Simulation summary

1. O vacancy with added NH near the interface of amorphous Al$_{2}$O$_{3}$ on amorphous InGaZn$_{4}$O$_{7}$, depth in a-Al$_{2}$O$_{3}$ = 0.2 Å, relative to interface 1: HISS (remark: one site in one model; a metastable level in HSE06; the passivant doesn't stay bonded at the defect; the same calculation in HSE06 missed its lab check) thermodynamic charge-state transition energy (+2/+1) measured from the valence band top of amorphous InGaZn$_{4}$O$_{7}$ 1.48 eV, thermodynamic charge-state transition energy (+1/0) measured from the valence band top of amorphous InGaZn$_{4}$O$_{7}$ 1.19 eV